{"formula": "Ni2Al3", "sg": "P-3m1", "case": "S trapped at a vacancy of Ni, S next to 7 Al", "xc": "DFT-r2SCAN", "d_min(S-Al) [angstrom]": 2.16, "distance from S to the nearest ideal Ni lattice site (vacant) [angstrom]": 0.60}